Simulation summary

## WSi2 (space group I4/mmm), C11b structure, in tension along [111], other stresses relaxed
DFT (r2SCAN) results
remark: past the first instability in r2SCAN
shortest Si–Si bond length at peak stress among bonds present in the unstrained crystal: 2.59 Å
maximum Si-Si distance at maximum stress among pairs that are neighbors at zero strain: 3.08 Å
shortest W–Si bond length at peak stress among bonds present in the unstrained crystal: 2.56 Å
length of the longest original W–Si bond at the stress maximum: 3.02 Å